First-principles data

compound  symmetry  case  functional  remark  result
Sc4BBi2  I4/mmm  Sb substituting for Bi, 1 in 10  HSE06  -  DOS within ~0.4 eV of E$_{F}$ 0.499 states/eV per atom
KScTl$_{2}$I$_{6}$  R3  Cl substituting for I (site 1 of 2), 1 out of 18  WC  doubtful: it includes the strain energy of another functional's geometry  substitutional energy -0.88 eV
ordered AgInSe$_{0.75}$S$_{1.25}$  P1  -  r2SCAN  -  m$_{e}$* 0.11 mₑ
Cu5Zn2Al  -  (100) film, about 7 Å thick ({110} on the underlying tetragonal axes), with In for the outermost Al  PBEsol  doubtful  DOS within ~0.2 eV of E$_{F}$ 0.340 states/eV per atom
CaPdIn$_{5}$  P4/mmm  -  HSE06  -  DOS within ~0.4 eV of E$_{F}$ 0.300 states/eV per atom
ordered Hf$_{0.5}$Ti$_{0.5}$Ni  P2$_{1}$/m  (100) slab, film 14.2 angstroms in thickness  mBEEF  -  vacuum work function 4.01 eV
HoCd$_{2}$  P6/mmm  (11$\bar{2}$0) slab, film 4.9 angstroms in thickness  PBEsol  -  net magnetic moment μ 1.17 Bohr magnetons per atom
K$_{2}$MnI$_{3}$Cl$_{3}$  Fmm2  -  PET-OMat-S (machine-learned potential)  -  ΔH$_{f}$ -1.26 eV/atom
Pt$_{3}$Sn$_{2}$  Cmcm  neutral vacancy on the Pt sublattice (9-fold site), 30-atom supercell, Pt-rich conditions  r²SCAN+D3(BJ)-ATM  -  defect formation energy 1.03 eV
Y6AsN2S2  C2/m  (110) surface, 5.3 Å film  r2SCAN  -  γ$_{surf}$ 1.14 J m⁻²
SrLa$_{2}$O$_{4}$  Cmcm  -  PBEsol+D3  -  calculated largest E$_{g}$ near the Fermi energy 2.551 eV; calculated occupied-unoccupied gap 2.551 eV
NaBH3  P-1  -  r2SCAN  -  m$_{e}$* 0.65 mₑ